Calculated properties

rev-vdW-DF2 gives Hf₂NbS₃Te₃ (space group P3m1, #156) (-3% biaxial strain in the (0001) plane, other dimensions held) a density of states within about 0.2 eV of the Fermi level of 0.543 states/eV per atom and a mean in-plane stress, positive in tension of -4.121 GPa. DFT-PBEsol predicts that YNi₂Ga intermetallic (space group P6₃/mmc, #194) has a density of states within about 0.2 eV of the Fermi level of 0.563 states/eV per atom. DFT-PBEsol gives vanadium nickel germanide (VNi₇Ge₂) (space group I4/mmm, #139) a density of states within about 0.2 eV of the Fermi level of 0.442 states/eV per atom. hybrid DFT (HSE06) predicts that BaAgAl₃ intermetallic (space group I4mm, #107) has a density of states within about 0.2 eV of the Fermi level of 0.373 states/eV per atom, a shear modulus (Hill average) of 34.16 GPa, a Young's modulus (Hill average) of 84.97 GPa, an elastic constant C11 of 107.5 GPa, an elastic constant C12 of 18.25 GPa and an elastic constant C13 of 40.39 GPa. AM05 predicts that NiAu₃In intermetallic (space group I4mm, #107) (-2% biaxial strain in the (100) plane) has a density of states within about 0.2 eV of the Fermi level of 0.558 states/eV per atom. DFT (r2SCAN) predicts that IrAg₂Ni intermetallic (space group I4/mmm, #139) (on the lattice of IrCo2Ni) has a density of states within about 0.2 eV of the Fermi level of 1.077 states/eV per atom, a mean Fermi velocity of 2.758 10⁵ m/s, a spin polarisation near the Fermi level of -34.51 % and a largest spin moment on one atom of 0.305 μB. hybrid DFT (HSE06) gives ε-TaN (space group P6̄2m, #189) (+1% uniaxial strain along [1-100]) (remark: doubtful: the average over energy may be far from the value at the Fermi level itself, and can even change the other way) a density of states within about 0.2 eV of the Fermi level of 0.065 states/eV per atom. hybrid DFT (HSE06) gives lead zinc telluride (PbZn₄Te₅) (space group I4/mmm, #139) a density of states within about 0.2 eV of the Fermi level of 0.259 states/eV per atom. hybrid DFT (HSE06) gives Mg₄Pt₃In intermetallic (space group P4/mmm, #123) a density of states within about 0.2 eV of the Fermi level of 0.270 states/eV per atom. HLE17 predicts that CoNiCuAl₂ intermetallic (space group P3m1, #156) (at 6 GPa) has a density of states within about 0.2 eV of the Fermi level of 0.509 states/eV per atom. DFT-PBEsol gives IrNi₄CuAl₄ intermetallic (space group Cm, #8) (+3% biaxial strain in the (100) plane, other dimensions held) a density of states within about 0.2 eV of the Fermi level of 0.467 states/eV per atom, an energy relative to the unstrained cell of 27.23 meV/atom and a mean in-plane stress, positive in tension of 11.27 GPa. mBEEF gives Zn₃SnSe₂Te₂ (space group P4/mmm, #123) a density of states within about 0.2 eV of the Fermi level of 0.234 states/eV per atom. SCAN gives Al (space group Im-3m) (at 2.5 GPa) a density of states within about 0.2 eV of the Fermi level of 0.408 states/eV per atom and a mean Fermi velocity of 16.44 10⁵ m/s. DFT (LDA) gives Ti₅W₄Ir intermetallic (space group P4/mmm, #123) a density of states within about 0.2 eV of the Fermi level of 1.220 states/eV per atom. vdW-DF predicts that infinite-layer SrCuO₂ (space group P4/mmm, #123) (-2.4% biaxial strain in the (100) plane) has a density of states within about 0.2 eV of the Fermi level of 0.210 states/eV per atom, a mean Fermi velocity of 5.975 10⁵ m/s, an energy relative to the unstrained cell of 9.987 meV/atom and a mean in-plane stress, positive in tension of -4.807 GPa. r²SCAN+rVV10 predicts that A15 Cr₃Ir (-1.5% biaxial strain in the (001) plane) has a density of states within about 0.2 eV of the Fermi level of 1.389 states/eV per atom, an energy relative to the unstrained cell of 9.600 meV/atom and a mean in-plane stress, positive in tension of -8.599 GPa.